DFT results

Crystal; Symmetry; Case; measured; Functional; Remark; Work function φ [eV]
(112̄0) BaPd₂Ga surface; R3̄m; 6.6 Å thick; -; HSEsol+SOC; -; 3.2
(110) CrMn₂Ga surface; P4/mmm; 6.0 Å thick; -; DFT (PBEsol); doubtful; 4.8
TbScGe; -; (001) thin film, about 8 Å thick, with yttrium in place of the outermost terbium; -; r2SCAN meta-GGA; -; 2.6
(110) Zr₃Mn₂Au surface; P4/mmm; 6.7 Å thick; -; DFT (PBEsol); -; 4.1
(112̄0) BaRh₂Zn surface; R3m; 4.4 Å thick; -; DFT (PBEsol); -; 3.9
KTl; -; (112̄0) thin film, about 11 Å thick, with mercury in place of the outermost thallium; -; HISS+SOC; doubtful: this k-mesh is coarse for a metal; 2.6
VN; I41md; (110) surface, 5.6 Å film; VN (Fm-3m): work function 3.56 eV; MVS; -; 3.0
(110) ordered Ta₀.₈Nb₀.₂W surface; P4/mmm; 9.1 Å thick; -; DFT (PBEsol); -; 4.8
(112̄0) CaNi₂Ga surface; P6₃/mmc; 10.2 Å thick; -; r2SCAN meta-GGA; -; 3.9
AuIn8; I4/mmm; (100) surface, 4.9 Å film; -; DFT (PBEsol); -; 4.2
(101̄1) manganese monogermanide surface; P6/mmm; 10.8 Å thick; -; r2SCAN+rVV10; -; 4.7
Zr2ZnAl; -; (100) film, about 11 Å thick ({110} on the underlying tetragonal axes), with In for the outermost Al; -; HSE06 hybrid DFT; -; 4.0